{"compound": "ordered Hf0.5Zr0.5N", "space_group": "P63/mmc", "system": "(11-20) facet, 4.8 Å thick film", "method": "r²SCAN", "density of states within about 0.2 eV of the Fermi energy [states/eV per atom]": 0.404}
{"compound": "ZrSe3", "space_group": "P21/m", "system": "substitutional silicon impurity at the selenium site (Si_Se) (site 2 of 3), 1 out of 24", "method": "HSE", "remark": "doubtful: it includes the strain energy of another functional's geometry", "substitutional energy [eV]": 2.3}
{"compound": "U2SbN2", "space_group": "P-3m1", "method": "rev-vdW-DF2+SOC", "theoretical band gap [eV]": 0.0}
{"compound": "ordered PbSe0.25Te0.75", "space_group": "Cmmm", "system": "neutral lead antisite on the tellurium site (Pb_Te) (site 2 of 2), vs. pure elements, 32 atoms/cell", "method": "r2SCAN+rVV10", "remark": "doubtful: it includes the strain energy of another functional's geometry", "formation enthalpy [eV]": 2.4}
{"compound": "InAl5N3As3", "space_group": "Cm", "system": "substitutional selenium impurity at the arsenic site (Se_As) (site 2 of 3), 1 out of 9", "method": "TASK", "theoretical largest spacing between adjacent energy levels near the Fermi level [eV]": 0.683, "theoretical HOMO-LUMO gap [eV]": 0.000}
{"compound": "FeNiTe", "space_group": "P-3m1", "system": "nanosheet, 2 monolayers", "method": "HSEsol", "largest atomic spin magnetic moment [Bohr magnetons]": 3.182}
{"compound": "kaliochalcite (KH3Cu2S2O10)", "system": "neutral native copper interstitial (Cu_i), simulation box of 36 atoms", "method": "AM05", "remark": "doubtful: the run may have ended in a false, metastable or unconverged electronic or spin state", "net spin magnetization integrated over the cell [Bohr magnetons]": 0.432, "largest atomic spin magnetic moment [Bohr magnetons]": 0.496}
{"compound": "LaNiCu2", "space_group": "R3m", "system": "(11-20) facet, 8.2 Å thick film", "method": "HSE", "theoretical band gap [eV]": 0.0}
{"compound": "WPd12", "space_group": "Im-3", "system": "(001) facet, 7.3 Å thick film", "method": "vdW-DF3-opt2", "electron work function [eV]": 5.3}
{"compound": "Pb2CdSSe2", "space_group": "Imm2", "system": "neutral native cadmium interstitial (Cd_i), simulation box of 30 atoms", "method": "r²SCAN", "greatest distance moved by any host atom [Å]": 1.503}
{"compound": "CaNiO3", "space_group": "R-3c", "method": "r²SCAN", "volume [Å³ per atom]": 10}
{"compound": "Pd2AuIn", "space_group": "P4/mmm", "system": "neutral carbon at an interstitial site (C_i), vs. pure elements, 32 atoms/cell", "method": "GGA-PBEsol", "formation enthalpy [eV]": 3.2}
{"compound": "BaMnFeAs2", "space_group": "I-4m2", "system": "(100) facet, 7.9 Å thick film", "method": "HSE", "electron work function [eV]": 3.7}
{"compound": "GaGe2Bi", "space_group": "I-42d", "system": "As substituting for Ge, 1 in 16", "method": "GGA-PBEsol", "density of states within about 0.4 eV of the Fermi energy [states/eV per atom]": 0.212}
{"compound": "Ba2MgAu", "space_group": "P4/mmm", "system": "(110) facet, 8.5 Å thick film", "method": "HSE", "theoretical band gap [eV]": 0.0}
{"compound": "HfNiSi3", "space_group": "Cmmm", "system": "(010) facet, 10.1 Å thick film", "method": "optPBE-vdW", "remark": "doubtful: it includes the strain energy of another functional's geometry", "specific surface energy [J/m2]": 1.7}